| crystal | case | theory | remark | log10 of the rate constant of the reaction from the adsorbed state in s⁻¹ (250 °C) |
|---|---|---|---|---|
| amorphous SiO2 surface with an OH density of 4.1 nm⁻² | reaction toluidine → C7H8N* + H* (by N-H scission, opening one of the surface's Si-O bonds; toluidine = p-toluidine), A = 1.45 nm², P = 10 Pa | transition-state theory on HSE06-D3(BJ)//r2SCAN+rVV10 | r2SCAN+rVV10 missed its lab check on sticking probabilities; one patch of a glass that a learned potential made; the slab has a lower form; with estimated vibrations | -1.9 |
| amorphous Si3N4 with 4.3 NH2 and 4.3 NH per nm² | reaction N-H* + HfCpCl3 → N-HfCl3* + CpH (HfCpCl3 = trichloro(cyclopentadienyl)hafnium), 1.16 nm² cell, gas at 10 Pa | transition-state theory on ωB97M-V//r2SCAN+rVV10 | r2SCAN+rVV10 missed its lab check on sticking probabilities; its edge-sharing tetrahedra may be unusually reactive; one patch of a glass that a learned potential made; the slab has a lower form; with estimated vibrations | -6.8 |